DFT results

formula, symmetry, case, method, result, measured
Ti6Zn5In, "P4/mmm, no. 123", -, r2SCAN, ρ 6.37 g/cc; energy relative to competing phases 54 meV per atom; cohesive energy 3.37 eV per atom; electronic density of states at the Fermi level N(E_F) 0.45 per eV per atom, -
AlS (aluminum monosulfide), "R3m, no. 160", -, r2SCAN, ρ 2.16 g/cc; energy relative to competing phases 18 meV per atom; cohesive energy 4.29 eV per atom, -
olivine FePO4, Pnma, -, r2SCAN+U, ρ 3.64 g/cc; energy relative to competing phases -22 meV per atom, "density 3.75 g/cm³ (η, crystal structure)"
ordered SrSe0.75S0.25, "R-3m, no. 166", -, r2SCAN, ρ 4.28 g/cc; energy relative to competing phases 4 meV per atom; cohesive energy 4.61 eV per atom, -
CdSnSbP, "I212121, no. 24", -, r2SCAN+rVV10, ρ 5.40 g/cc; energy relative to competing phases 44 meV per atom; cohesive energy 2.85 eV per atom, -
Ti3InH, "Pm-3m, no. 221", -, r2SCAN, ρ 5.92 g/cc; energy relative to competing phases -16 meV per atom; cohesive energy 4.09 eV per atom; electronic density of states at the Fermi level N(E_F) 0.86 per eV per atom, -
HfTa2P, "Cmcm, no. 63", -, r2SCAN, ρ 13.80 g/cc; energy relative to competing phases 3 meV per atom; cohesive energy 7.21 eV per atom; electronic density of states at the Fermi level N(E_F) 0.39 per eV per atom, -
CaAl2Ge2O8, "P-1, no. 2", -, r2SCAN+rVV10, ρ 3.46 g/cc; energy relative to competing phases 77 meV per atom; cohesive energy 5.81 eV per atom, -
KHg12, Im-3, -, r2SCAN, ρ 10.91 g/cc; energy relative to competing phases 25 meV per atom; cohesive energy 0.57 eV per atom; electronic density of states at the Fermi level N(E_F) 0.35 per eV per atom, -
Sr2Al6O11, "Pnnm, no. 58", -, r2SCAN, ρ 3.79 g/cc; energy relative to competing phases -3 meV per atom; cohesive energy 6.30 eV per atom, -
Ti3AlN, "Cmcm, no. 63", -, r2SCAN, ρ 4.44 g/cc; energy relative to competing phases -26 meV per atom; cohesive energy 5.57 eV per atom; electronic density of states at the Fermi level N(E_F) 0.55 per eV per atom, -
Sc2FeCo5B2, "P4/mbm, no. 127", -, r2SCAN, ρ 6.94 g/cc; energy relative to competing phases 2 meV per atom; cohesive energy 5.28 eV per atom; electronic density of states at the Fermi level N(E_F) 0.20 per eV per atom, -
La4Sb3S, "P2/c, no. 13", -, r2SCAN+rVV10, ρ 6.10 g/cc; energy relative to competing phases 29 meV per atom; cohesive energy 5.27 eV per atom; electronic density of states at the Fermi level N(E_F) 0.30 per eV per atom, -
BiSc4Te3, "P63/mmc, no. 194", spin-paired calculation, r2SCAN+rVV10, ρ 6.22 g/cc; cohesive energy 4.61 eV per atom; electronic density of states at the Fermi level N(E_F) 0.537 per eV per atom, -
B19 Mg0.5Cd0.5, -, -, r2SCAN+rVV10, ρ 5.52 g/cc; energy relative to competing phases -20 meV per atom; cohesive energy 1.67 eV per atom; electronic density of states at the Fermi level N(E_F) 0.26 per eV per atom, -
CuCd4Se5, "I-4, no. 82", -, r2SCAN, ρ 5.61 g/cc; energy relative to competing phases 54 meV per atom; cohesive energy 2.68 eV per atom; electronic density of states at the Fermi level N(E_F) 0.53 per eV per atom, -
GaGe2Sb, "I-42d, no. 122", -, r2SCAN, ρ 5.37 g/cc; energy relative to competing phases 111 meV per atom; cohesive energy 3.29 eV per atom; electronic density of states at the Fermi level N(E_F) 0.00 per eV per atom, -
MgHf5N6, "C2/m, no. 12", -, r2SCAN, ρ 12.17 g/cc; energy relative to competing phases 22 meV per atom; cohesive energy 7.02 eV per atom; electronic density of states at the Fermi level N(E_F) 0.23 per eV per atom, -
FeCrTeO6, "P42nm, no. 102", -, r2SCAN, ρ 5.78 g/cc; energy relative to competing phases 0 meV per atom; cohesive energy 4.71 eV per atom, -
NbPt2, Immm, -, r2SCAN, ρ 16.90 g/cc; energy relative to competing phases -47 meV per atom; cohesive energy 6.68 eV per atom; electronic density of states at the Fermi level N(E_F) 0.54 per eV per atom, -
cobalt orthoborate kotoite, -, -, r2SCAN, ρ 4.73 g/cc; energy relative to competing phases 58 meV per atom; cohesive energy 5.75 eV per atom, -
TaV4H4, "I4/m, no. 87", -, r2SCAN+rVV10, ρ 8.14 g/cc; energy relative to competing phases 29 meV per atom; cohesive energy 4.39 eV per atom; electronic density of states at the Fermi level N(E_F) 0.22 per eV per atom, -
Hf2CdN, P63/mmc, -, r2SCAN, ρ 11.97 g/cc; energy relative to competing phases 9 meV per atom; cohesive energy 5.66 eV per atom; electronic density of states at the Fermi level N(E_F) 0.33 per eV per atom, -
CdIn2Se2S2, "F-43m, no. 216", -, r2SCAN+rVV10, ρ 5.43 g/cc; energy relative to competing phases 16 meV per atom; cohesive energy 3.33 eV per atom, -
LaYPd4, F-43m, -, r2SCAN, ρ 9.33 g/cc; energy relative to competing phases 96 meV per atom; cohesive energy 4.87 eV per atom; electronic density of states at the Fermi level N(E_F) 0.26 per eV per atom, -
ordered BeSe0.5S0.5, "P-4m2, no. 115", -, r2SCAN, ρ 3.40 g/cc; energy relative to competing phases 16 meV per atom; cohesive energy 4.33 eV per atom, -
BaBi3Fe3TiO12, "R3, no. 146", -, r2SCAN+U, ρ 7.64 g/cc; energy relative to competing phases 20 meV per atom, -
ZnBe3O4, "I-42m, no. 121", -, r2SCAN, ρ 4.08 g/cc; energy relative to competing phases 82 meV per atom; cohesive energy 5.57 eV per atom, -
K2W2O7 (potassium ditungstate), "P21/c, no. 14", -, r2SCAN, ρ 5.78 g/cc; energy relative to competing phases -20 meV per atom; cohesive energy 5.81 eV per atom, -
Zn2SnSe4, "I-42m, no. 121", -, r2SCAN, ρ 5.19 g/cc; energy relative to competing phases 19 meV per atom; cohesive energy 2.98 eV per atom, -
Y3Pd3Sb4, "I-43d, no. 220", -, r2SCAN+rVV10, ρ 7.71 g/cc; energy relative to competing phases 95 meV per atom; cohesive energy 4.78 eV per atom; electronic density of states at the Fermi level N(E_F) 0.66 per eV per atom, -
MnFe2Ga3, "C2/m, no. 12", -, r2SCAN, ρ 7.85 g/cc; energy relative to competing phases 13 meV per atom; cohesive energy 3.66 eV per atom; electronic density of states at the Fermi level N(E_F) 0.43 per eV per atom, -